First-principles data

According to r²SCAN+rVV10, Cd₄TeSe₂S in I-42m has a cell volume per atom of 28.9 Å3/atom.
At the r2SCAN level, Y₂Ge₅ in Pmmn shows a cell volume per atom of 21.0 Å3/atom.
According to r2SCAN, Ra₇Mn₆O₁₉ in C2/m has a cell volume per atom of 14.2 Å3/atom.
At the r²SCANh level, Ag8Ga7SbO16 in P1 shows a cell volume per atom of 13.7 Å3/atom.
At the r²SCAN+rVV10 level, In₃BiTe in P3m1 shows a cell volume per atom of 35.1 Å3/atom.
According to r²SCAN+rVV10, Mn₂TaSe₆ in R-3 has a cell volume per atom of 22.1 Å3/atom.
According to r2SCAN, Ba₂₄Bi₁₅O₆₀(PO₄) in R3m has a cell volume per atom of 18.3 Å3/atom.
According to r2SCAN, InSbTe in P2₁/m has a cell volume per atom of 34.9 Å3/atom.
According to r2SCAN, YCuTe₂ in P2/m has a cell volume per atom of 28.1 Å3/atom.
At the r2SCAN level, Na₂Ba₆Si₄O₁₅ in P2₁/c shows a cell volume per atom of 15.2 Å3/atom.
At the r2SCAN level, Ba₂Si₅N₈ in Pmn2₁ shows a cell volume per atom of 12.6 Å3/atom.
According to r2SCAN, Zr2Fe3Si in P63/mmc has a cell volume per atom of 14.6 Å3/atom.